crystal & case & theory & remark & ε(+2/+1) − E$_{VBM}$, a-InGa$_{3}$Zn$_{2}$O$_{8}$ [eV] & ε(+1/0) − E$_{VBM}$, a-InGa$_{3}$Zn$_{2}$O$_{8}$ [eV] & ε(0/-1) − E$_{VBM}$, a-InGa$_{3}$Zn$_{2}$O$_{8}$ [eV] & ε(0/-2) − E$_{VBM}$, a-InGa$_{3}$Zn$_{2}$O$_{8}$ [eV] \\
\hline
substitutional C on an O site near the amorphous Al$_{2}$O$_{3}$/amorphous InGa$_{3}$Zn$_{2}$O$_{8}$ interface & at a depth of 1.0 Å in amorphous InGa$_{3}$Zn$_{2}$O$_{8}$ from interface 1 & HSE06 hybrid DFT & one site in one model; one charge is only metastable; the glass itself may hold the carrier; includes a wider rearrangement of the stack; this method missed its lab check & 2.89 & 2.88 & 3.60 & 3.24 \\